Simulation summary

ML SnS2 atop polar ML CuInP2Se6, √3×√3 on 1×1 cells, rotated by 30°, the polar layer strained to fit, as the polar layer's dipole switches from away from SnS2 to toward it | optB86b-vdW (remark: not checked against measurements) | energy difference per unit area (final minus initial) -0.60 meV/Å² | change in electrostatic potential difference (top vacuum minus bottom vacuum) 0.566 V | ΔVBO (SnS2 VBM − polar-layer VBM) -0.250 eV | variation of the average electric potential at the SnS2 atomic positions, measured from the corresponding polar-layer average 0.251 V
ML InSe/ML Al2Te3 vdW heterostructure (Al2Te3 in the polar α-In2Se3 phase), 1×1 on 1×1 cells, the polar layer strained to fit, as the polar layer's dipole switches from away from InSe to toward it | r²SCAN+rVV10 (remark: not checked against measurements; rough, as the gap is nearly or fully closed) | energy difference per unit area (final minus initial) 0.51 meV/Å² | change in electrostatic potential difference (top vacuum minus bottom vacuum) 2.867 V | CBO change (InSe minus polar layer) -1.429 eV | variation of the average electric potential at the InSe atomic positions, measured from the corresponding polar-layer average 1.408 V